HSE06 predicts that In2Sc2N3F3 (C2, No. 5) has a photon energy at which the absorption coefficient reaches 10 μm⁻¹ of 3.682 eV, a 589 nm reflectivity of 15.14 %, an index of refraction at 589 nm of 2.274, an extinction coefficient κ (λ = 589 nm) of 0.000, an index of refraction at 193 nm of 1.985 and an extinction coefficient κ (λ = 193 nm) of 1.319.

mBJ gives γ-tellurium dioxide (P212121, No. 19) a photon energy at which the absorption coefficient reaches 10 μm⁻¹ of 4.404 eV, a 589 nm reflectivity of 11.67 %, an index of refraction at 589 nm of 2.038, an extinction coefficient κ (λ = 589 nm) of 0.000, an index of refraction at 193 nm of 2.215 and an extinction coefficient κ (λ = 193 nm) of 0.964. Experiment gives TeO2 (P41212) a refractive index of 2.27 (at 633 nm).

BEEF-vdW predicts that CSe2 (carbon diselenide) (Cmce, No. 64) has a photon energy at which the absorption coefficient reaches 10 μm⁻¹ of 2.665 eV, a 589 nm reflectivity of 20.57 %, an index of refraction at 589 nm of 2.660, an extinction coefficient κ (λ = 589 nm) of 0.000, an index of refraction at 193 nm of 1.499 and an extinction coefficient κ (λ = 193 nm) of 0.059.

r2SCAN predicts that HgCd2MgS4 (I-42m, No. 121) (-0.8% uniaxial strain along [100]) has a photon energy at which the absorption coefficient reaches 10 μm⁻¹ of 2.981 eV, a 589 nm reflectivity of 19.84 %, an index of refraction at 589 nm of 2.580, an extinction coefficient κ (λ = 589 nm) of 0.241, an index of refraction at 193 nm of 2.422 and an extinction coefficient κ (λ = 193 nm) of 1.383.

r2SCAN+D3(BJ) predicts that AlAsSiS (P3m1, No. 156) (+0.5% biaxial strain in the (0001) plane) has a photon energy at which the absorption coefficient reaches 10 μm⁻¹ of 2.847 eV, a 589 nm reflectivity of 26.86 %, an index of refraction at 589 nm of 3.152, an extinction coefficient κ (λ = 589 nm) of 0.001, an index of refraction at 193 nm of 2.556 and an extinction coefficient κ (λ = 193 nm) of 2.147.

HSE06 gives Rb2GeBr3Cl2I (Cm, No. 8) (Cm order with 60% unlike pairs) a photon energy at which the absorption coefficient reaches 10 μm⁻¹ of 2.327 eV, a 589 nm reflectivity of 14.81 %, an index of refraction at 589 nm of 2.230, an extinction coefficient κ (λ = 589 nm) of 0.193, an index of refraction at 193 nm of 2.494 and an extinction coefficient κ (λ = 193 nm) of 1.028.

TASK gives Zn8S5Se2Te (P3m1) a photon energy at which the absorption coefficient reaches 10 μm⁻¹ of 4.340 eV, a 589 nm reflectivity of 16.11 %, an index of refraction at 589 nm of 2.341, an extinction coefficient κ (λ = 589 nm) of 0.006, an index of refraction at 193 nm of 2.953 and an extinction coefficient κ (λ = 193 nm) of 1.373.

HSEsol predicts that AlTlPo2 (I4/mcm, No. 140) (+1.5% biaxial strain in the (001) plane) has a photon energy at which the absorption coefficient reaches 10 μm⁻¹ of 1.834 eV, a 589 nm reflectivity of 37.94 %, an index of refraction at 589 nm of 4.054, an extinction coefficient κ (λ = 589 nm) of 0.764, an index of refraction at 193 nm of 1.301 and an extinction coefficient κ (λ = 193 nm) of 2.316.